Computed values

- triclinic Cu3AgSi2Se6 in P1: PET-OMat-S (machine-learned potential) G_VRH 22.03 GPa, VRH-averaged elastic modulus E 58.85 GPa, largest normal-mode wavenumber at the simulation cell's Brillouin-zone center 415.8 cm⁻¹, formation energy referenced to the Cm phases of Cu2SiSe3 and Ag2SiSe3 7.948 meV/atom, Hill-averaged Poisson ratio 0.336, longitudinal acoustic velocity (polycrystalline average) 4.163 km/s
- MnRhAs in P63mc: PET-OMat-S (machine-learned potential) G_VRH 25.34 GPa, VRH-averaged elastic modulus E 70.98 GPa, C11 177.8 GPa, C12 137.2 GPa, C13 92.16 GPa, C33 122.7 GPa